DFT results

## vacant O site in amorphous Ga₂O₃, sample #7, 180 atoms
DD-PBE0 results
remark: a learned potential made the glass; not checked against measurements; corrected for the glass's own relaxation
E_c − E(+2/0), lowest-energy site for each charge state: 0.73 eV

## interstitial O₂ in amorphous Ga-Zn-O (Ga:Zn = 1:2), void-adjacent site whose q = 0 configuration is triplet O₂ with neither O metal-bound
HSE06 (relaxed in HSE06) results
remark: a learned potential made the glass; not checked against measurements, and a related check on crystals missed; one site in one model
(−/0) defect level below the bottom of the conduction band: 0.63 eV

## F on O's site in amorphous InGaZnO4 (cooled at 270 K/ps), at an O site originally bonded to Ga at 1.90 Å, Zn at 1.98 Å, Zn at 2.05 Å, In at 2.19 Å
HISS results
remark: a learned potential made the glass; not checked against measurements; one site in one model; includes a lasting rearrangement of the glass
(−/+) defect level below the bottom of the conduction band: -0.44 eV

## interstitial O₂ molecule in a-InGaZnO of composition In:Ga:Zn = 4:1:1, void-adjacent site whose q = 0 configuration is triplet O₂ with neither O metal-bound
HSE06 (relaxed in HSE06) results
remark: a learned potential made the glass; not checked against measurements, and a related check on crystals missed; one site in one model
(2−/0) defect level below the bottom of the conduction band: 0.22 eV
(−/0) defect level below the bottom of the conduction band: 0.57 eV
(2−/−) defect level below the bottom of the conduction band: -0.12 eV